α-cristobalite SiO$_{2}$(101) surface with 4.9 single silanol groups per nm², band of the antisymmetric C-H stretch of CH3 bonded to Si (4 modes per cell) at the reacting site after the step O-H* + SiMe3(NC4H8) → O-SiMe2(NC4H8)* + CH4, lateral cell size 1.6 nm²
functional: r²SCAN+rVV10
remark: not checked against measurements; the product may have lower forms
IR intensity per cell with the field normal to the surface: 8.6 km/mol